Calculated properties

Calculations on the (001) surface of Rh1 W1 (No. 51) with r2SCAN meta-GGA yield a γ_surf of 2.4 J/m^2. Calculations on Ti2NbO5 (C2) with r2SCAN+U yield a theoretical band-gap energy of 0.7 eV. With r2SCAN meta-GGA, we obtain for Fe2 Ge1 W4 (No. 65) (remark: the magnetic order is undecided) a largest atom-resolved magnetic moment of 3.00 Bohr magnetons, a Js of 0.60 T, a magnitude of the spin polarization at the Fermi level of 23 % and a FM stabilisation energy against the most favourable competing order of 0.0 meV per magnetic atom. Calculations on Ag4 O5 Ru1 (No. 2) with r2SCAN meta-GGA yield a mean atomic volume of 14 A^3/atom. Calculations on Al1 Cu3 (No. 5) with r2SCAN+rVV10 yield a crystallographic density Dx of 7.54 g/cm^3, a crystal binding energy relative to isolated atoms of 4.21 eV atom⁻¹ and a DOS(EF) of 0.28 per eV per atom. Calculations on Au1 Ga1 O5 Si1 (No. 12) with r2SCAN+rVV10 yield a theoretical minimum direct energy gap of 2.73 eV. Calculations on gray As (R-3m) with DFT-LDA yield a net magnetic moment μ of 0.0 μ_B/atom. With r2SCAN+rVV10, we obtain for Au2VSb (P-1) a largest atom-resolved magnetic moment of 2.45 Bohr magnetons and a FM stabilisation energy against the most favourable competing order of -117 meV per magnetic atom.